Simulation summary

V_{O}^0 (next to 1 Fe) in LiSr4Fe3O12 (Im-3m, #229) (supercell of 40 atoms) was studied in r²SCAN, where its largest displacement of a host atom equals 0.188 Å.
Within HISS, Zn substituting for In in La3InGe (Fmmm) (1 in 6) is found to have a density of states within about 0.4 eV of the Fermi energy of 0.601 states/eV per atom.
Cr substituting for Al (next to 9 Al and 3 Mn) in γ2-Mn5Al8 (R3m) (1 in 16) was studied in HSE06 (remark: doubtful), where its substitution energy equals -0.35 eV.
Within HSE06, the SrMg2Pt (11-20) surface (R3m, #160) (thickness t = 6.9 Å) is found to have a calculated band gap E_g of 0.00 eV.
The (11-20) surface of YFeGe2 (R-3m) (8.0 Å film) was studied in HSE06 (remark: not the ground state), where its magnetic moment per atom equals 0.65 μB/atom.
Within r2SCAN+SOC, Hf3TiS8 (R-3m, #166) is found to have a calculated band gap E_g of 0.81 eV.
Within r²SCAN, Ca3Cu2 (P4/mbm) is found to have a cell parameter a of 7.744 Å and a length of lattice vector c of 4.363 Å.
Within PET-OMat-S (machine-learned potential), the TiNi4P2 (001) surface (P4_2/mnm, #136) (thickness t = 7.0 Å) is found to have an E_surf of 1.90 J/m².